According to GFN1-xTB (tight binding), C4 Si3 Ti1 (R3m, no. 160) has a volume per atom of 11 Å³/atom.